r2SCAN meta-GGA predicts that an O atom (neighbours Ga at 1.94 Å (which has 3 O), In at 2.21 Å (6 O), In at 2.29 Å (6 O), In at 2.30 Å (6 O); 2.97 Å from the defect) at an O vacancy holding one H (charge +1; as H on metal; the missing O was bonded to 1 In and 2 Ga; nearest metals Ga at 2.1 Å, Ga at 2.4 Å, In at 2.7 Å, Zn at 3.2 Å and Zn at 3.2 Å) in amorphous In-Ga-Zn oxide (In:Ga:Zn = 2:1:2) (remark: such values missed their lab check; a learned potential made the glass; the sign means little, as η is near 1) has a ¹⁷O QCC (C_Q) of 2.29 MHz and a quadrupolar asymmetry of 0.92. LAK on r2SCAN geometries predicts that an O atom (bonded to 1 In and 2 Ga; 3.16 Å from the defect) at an O vacancy (charge 0; the missing O was bonded to 2 Ga and 2 Zn; nearest metals Ga at 1.5 Å, Zn at 1.8 Å, Zn at 1.9 Å, Ga at 2.4 Å and Zn at 3.5 Å) in amorphous InGaZnO4 (cooled at 3 K/ps) (remark: such values missed their lab check; a learned potential made the glass; the sign means little, as η is near 1) has a ¹⁷O QCC (C_Q) of -4.26 MHz. r2SCAN meta-GGA gives an O atom (bonded to 3 In and 1 Ga; 3.28 Å from the defect) at an O vacancy (charge 0; the missing O was bonded to 1 In, 1 Ga and 1 Zn; nearest metals Zn at 1.5 Å, Ga at 1.7 Å, In at 2.1 Å, Ga at 2.9 Å and Zn at 3.5 Å) in a-In–Ga–Zn–O with cation ratio In:Ga:Zn = 2:1:1 (remark: such values missed their lab check; a learned potential made the glass) a ¹⁷O QCC (C_Q) of -2.28 MHz and a quadrupolar asymmetry of 0.62. r2SCAN meta-GGA predicts that an O atom (bonded to 1 In and 2 Ga at 1.81 to 2.16 Å) in In-Ga-O in the amorphous phase (In:Ga at. ratio 1:1) (quenched structure 3, no defects) (remark: such values missed their lab check; a learned potential made the glass) has a ¹⁷O QCC (C_Q) of 4.20 MHz and a quadrupolar asymmetry of 0.88. HSE06 on r2SCAN geometries predicts that an O atom (bonded to 2 In and 2 Ga; 2.59 Å from the defect) at interstitial H (charge -1; as a hydroxyl; nearest metals Ga at 2.3 Å, Ga at 2.6 Å, Ga at 2.7 Å, In at 2.8 Å and Ga at 3.1 Å) in amorphous In-Ga oxide (In:Ga = 1:2) (remark: such values missed their lab check; a learned potential made the glass; metals trap two of the electrons, and in HSE06 such forms are almost never as stable as charge +1; includes a lasting rearrangement of the glass) has a ¹⁷O QCC (C_Q) of -3.81 MHz. HSE06 on r2SCAN geometries gives an O atom (bonded to 3 Ga and 1 Zn; to 3 Ga without the defect; 3.38 Å from the defect) at an O vacancy (charge 0; the missing O was bonded to 1 In and 2 Ga; nearest metals In at 1.1 Å, Ga at 1.5 Å, Ga at 3.2 Å, Ga at 3.3 Å and Ga at 3.4 Å) in a-In–Ga–Zn–O with cation ratio In:Ga:Zn = 1:4:1 (remark: such values missed their lab check; a learned potential made the glass; includes a lasting rearrangement of the glass) a ¹⁷O QCC (C_Q) of -2.60 MHz. r2SCAN with semicore states gives an O atom (bonded to 3 In and 1 Ga at 1.99 to 2.16 Å) in amorphous In-Ga-Zn oxide (In:Ga:Zn = 10:1:1) (defect-free, quenched sample 2) (remark: such values missed their lab check; a learned potential made the glass) a ¹⁷O QCC (C_Q) of -1.91 MHz. HSE06 on r2SCAN geometries gives an O atom (bonded to 4 Zn; 3.39 Å from the defect) at an O vacancy holding two H (charge +2; as one H on metal and a hydroxyl; the missing O was bonded to 2 In and 2 Zn; nearest metals Zn at 2.0 Å, In at 2.1 Å, In at 2.6 Å, Zn at 3.0 Å and Zn at 3.0 Å) in In-Zn-O in the amorphous phase (In:Zn at. ratio 1:2) (remark: such values missed their lab check; a learned potential made the glass) a ¹⁷O QCC (C_Q) of 2.92 MHz. LAK on r2SCAN geometries gives an O atom (bonded to 2 In and 2 Zn; to 2 In and 1 Zn without the defect; 3.56 Å from the defect) at an O vacancy (charge 0; the missing O was bonded to 2 In and 1 Zn; nearest metals In at 1.7 Å, Zn at 1.8 Å, In at 1.9 Å, In at 3.3 Å and Zn at 3.3 Å) in a-In–Ga–Zn–O with cation ratio In:Ga:Zn = 3:1:1 (remark: such values missed their lab check; a learned potential made the glass; it may ionize in a larger cell; includes a lasting rearrangement of the glass) a ¹⁷O QCC (C_Q) of 2.61 MHz. r2SCAN meta-GGA predicts that an O atom (bonded to 3 Ga; 3.45 Å from the defect) at interstitial H (charge -1; as H on metal; nearest metals Ga at 1.6 Å, Ga at 2.6 Å, Ga at 3.1 Å, Ga at 3.2 Å and Ga at 3.3 Å) in In-Ga-O in the amorphous phase (In:Ga at. ratio 1:5) (remark: such values missed their lab check; a learned potential made the glass; usually not the lowest form at this charge) has a ¹⁷O QCC (C_Q) of 5.36 MHz and a quadrupolar asymmetry of 0.26. HSE06 on r2SCAN geometries gives an O atom (bonded to 1 In and 2 Ga; 3.17 Å from the defect) at interstitial H (charge -1; as H on metal; nearest metals Zn at 1.7 Å, In at 1.8 Å, Ga at 2.8 Å, In at 3.2 Å and Zn at 3.2 Å) in a-In–Ga–Zn–O with cation ratio In:Ga:Zn = 1:3:2 (remark: such values missed their lab check; a learned potential made the glass; the structure isn't a minimum in HSE06; usually not the lowest form at this charge) a ¹⁷O QCC (C_Q) of 5.51 MHz. HSE06 on r2SCAN geometries predicts that an O atom (bonded to 2 In, 1 Ga and 1 Zn; 2.97 Å from the defect) at an O vacancy holding one H (charge +1; as H on metal; the missing O was bonded to 2 In and 2 Zn; nearest metals Zn at 1.9 Å, In at 2.1 Å, In at 2.9 Å, Zn at 3.1 Å and Ga at 3.1 Å) in amorphous In-Ga-Zn oxide (In:Ga:Zn = 3:1:2) (remark: such values missed their lab check; a learned potential made the glass) has a ¹⁷O QCC (C_Q) of 1.44 MHz.